DMAS adsorption on bare TiC(100), molecularly adsorbed at 0.82 per nm² / rev-vdW-DF2 (remark: at best metastable, as a reacted form is lower in r2SCAN+rVV10) / shortest Si-C bond length between adsorbate and surface 1.86 Å